First-principles data

With HSE06 on r2SCAN geometries, we obtain for an O atom (bonded to 2 Ga and 1 Zn; 3.32 Å from the defect) at two interstitial H from a split H2 (charge 0; as one H on metal and a hydroxyl; the metals nearest to either H are Zn at 1.7 Å, Zn at 1.8 Å, Ga at 2.3 Å, Zn at 2.5 Å and In at 2.7 Å) in amorphous In-Ga-Zn oxide (In:Ga:Zn = 1:3:6) (remark: such values missed their lab check; a learned potential made the glass) a ¹⁷O QCC (C_Q) of 5.64 MHz.
Calculations on an O atom (bonded to 1 Ga and 3 Zn; 3.28 Å from the defect) at interstitial H (charge -1; as H on metal; nearest metals Zn at 1.7 Å, In at 2.0 Å, Zn at 2.8 Å, In at 3.3 Å and Zn at 3.4 Å) in amorphous In-Ga-Zn oxide (In:Ga:Zn = 1:1:4) with r²SCAN (remark: such values missed their lab check; a learned potential made the glass; usually not the lowest form at this charge) yield a ¹⁷O QCC (C_Q) of -2.66 MHz and a quadrupolar asymmetry parameter η$_Q$ of 0.88.
Calculations on an O atom (bonded to 3 In at 2.06 to 2.15 Å) in a-InZnO (In:Zn = 5:1) (quenched structure 7, no defects) with r²SCAN (remark: such values missed their lab check; a learned potential made the glass) yield a ¹⁷O QCC (C_Q) of 5.26 MHz and a quadrupolar asymmetry parameter η$_Q$ of 0.47.
With HSE06 on r2SCAN geometries, we obtain for an O atom (bonded to 3 Ga; to 4 Ga without the defect; 2.93 Å from the defect) at an O vacancy holding two H (charge +2; as one H on metal and a hydroxyl; the missing O was bonded to 3 Ga; nearest metals Ga at 1.8 Å, Ga at 2.1 Å, Ga at 2.1 Å, Ga at 3.1 Å and Ga at 3.6 Å) in amorphous In-Ga oxide (In:Ga = 1:5) (remark: such values missed their lab check; a learned potential made the glass) a ¹⁷O QCC (C_Q) of 5.72 MHz.
With r²SCAN, we obtain for an O atom (bonded to 3 In and 1 Zn; 3.41 Å from the defect) at interstitial H (charge +1; as a hydroxyl; nearest metals In at 2.5 Å, Ga at 2.6 Å, Zn at 2.6 Å, In at 2.6 Å and In at 2.7 Å) in In-Ga-Zn oxide (amorphous, 3:1:1 metal atomic ratio) (remark: such values missed their lab check; a learned potential made the glass) a ¹⁷O QCC (C_Q) of 2.73 MHz and a quadrupolar asymmetry parameter η$_Q$ of 0.23.
With r²SCAN, we obtain for an O atom (bonded to 1 In, 1 Ga and 1 Zn; 2.41 Å from the defect) at an O vacancy with one H 3.7 Å away (charge -1; as H on metal; the missing O was bonded to 1 In and 2 Zn; the metals nearest to the vacant site are In at 1.7 Å, Zn at 1.8 Å, Zn at 1.9 Å, Zn at 2.5 Å and Zn at 3.2 Å) in low-density amorphous InGaZnO$_4$ (5.24 g/cm³) (remark: such values missed their lab check; a learned potential made the glass; metals trap two of the electrons, and in HSE06 such forms are almost never as stable as charge +1) a ¹⁷O QCC (C_Q) of 4.92 MHz and a quadrupolar asymmetry parameter η$_Q$ of 0.24.
With LAK on r2SCAN geometries, we obtain for an O atom (bonded to 2 In and 1 Ga; 3.13 Å from the defect) at an O vacancy (charge 0; the missing O was bonded to 3 In and 1 Ga; nearest metals In at 1.6 Å, In at 2.0 Å, Ga at 2.4 Å, In at 2.4 Å and In at 3.7 Å) in amorphous In-Ga oxide (In:Ga = 1:1) (remark: such values missed their lab check; a learned potential made the glass) a ¹⁷O QCC (C_Q) of 4.43 MHz.
Calculations on an O atom (bonded to 2 In and 1 Ga at 1.85 to 2.35 Å) in a-InGaO (In:Ga = 1:2) (quenched structure 8, no defects) with HSE06 on r2SCAN geometries (remark: such values missed their lab check; a learned potential made the glass) yield a ¹⁷O QCC (C_Q) of 5.61 MHz.